Computed values

crystal  symmetry  case  method  remark  result
amorphous NbSi2  -  melt-quenched, atoms at rest  PBEsol + Kubo-Greenwood  the same calculation in r2SCAN missed its lab check on glasses; such Si-rich glasses come out far too low; a learned potential made the glass  resistivity at 0 K 201 micro-ohm cm
Al3Ti  I4/mmm  randomly placed Al vacancies, D022 structure, 12.0 per 100 lattice sites, or 16% of the Al sites, atoms at rest, averaged over directions  r2SCAN + Kubo-Greenwood on PBEsol geometries  not checked against measurements; the lattice partly rebuilt itself on relaxing; a cell changed shape, which a film might not allow; not fully relaxed  electrical resistivity in the T → 0 limit 149 micro-ohm cm; ρ_res/c (c = defect concentration) 12 μΩ cm per % of sites
HfN  Fm-3m  silicon atoms randomly occupying hafnium lattice sites, Hf-site fraction 12%, overall site fraction 5.8/100, no phonons, direction-averaged  LDA + Kubo-Greenwood on PBEsol geometries  not checked against measurements  electrical resistivity in the T → 0 limit 56.6 micro-ohm cm; ρ_res/c (c = defect concentration) 9.8 μΩ cm per % of sites
TiSi  Pnma  randomly distributed Si vacancies, Si-site fraction 12%, overall site fraction 6.2/100, no phonons, direction-averaged  r2SCAN + Kubo-Greenwood on PBEsol geometries  not checked against measurements; may be somewhat high, as the method gives the perfect crystal a resistivity too; the host has few or slow carriers, so it may be off severalfold  electrical resistivity in the T → 0 limit 160 micro-ohm cm; ρ_res/c (c = defect concentration) 26 μΩ cm per % of sites